Simulation summary

formula & symmetry & system & experiment & theory & remark & result \\
\hline
CaF2 & Fm-3m & (111) surface, 6.2 Å film & CaF2 (Fm-3m): ionisation energy = 11.96 eV (printed as work function, counted from valence band top) & GGA-PBE & - & valence band maximum below the vacuum level 7.64 eV \\
PbSiCS & R3m & sheet, 1L & - & PBEsol+D3 & - & E$_{f}$ 0.47 eV atom⁻¹ \\
Si$_{2}$CGe & R3m & B atom occupying a C lattice site (B$_{\mathrm{C}}$) (site 2 of 2), 1 in every 8 substituted & - & LDA & - & near-Fermi-level density of states (DOS, window half-width ≈ 0.4 eV) 0.175 states/eV per atom \\
Ba2N & R-3m & (11-20) surface, 9.9 Å film & - & PET-OMat-S (machine-learned potential) & - & surface energy 0.21 J/m2 \\
AgTaO$_{3}$ (silver tantalate) & R$\bar{3}$c & neutral Ag vacancy (V$_{\mathrm{Ag}}$), 40 atoms per supercell & - & GGA-PBEsol & doubtful: the moment doesn't fit the electron count, so bands are partly filled on this k-mesh & net spin magnetization integrated over the cell 0.524 Bohr magnetons; largest single-site spin moment (m$_{max}$) 0.050 Bohr magnetons \\
LaCuGe & P6$_{3}$/mmc & (11$\bar{2}$0) slab, 4.3 Å thick & - & GGA-PBE & doubtful: it includes the strain energy of another functional's geometry & surface energy 1.28 J/m2 \\
ordered Si$_{1.5}$Ge$_{0.5}$C & I$\bar{4}$m2 & As atom occupying a Ge lattice site (As$_{\mathrm{Ge}}$), 1 in every 5 substituted & - & r²SCAN & - & near-Fermi-level density of states (DOS, window half-width ≈ 0.4 eV) 0.108 states/eV per atom \\
NaHFCl & R3m & (11$\bar{2}$0) slab, 8.1 Å thick & - & PW91 & doubtful: it includes the strain energy of another functional's geometry & surface energy 0.13 J/m2 \\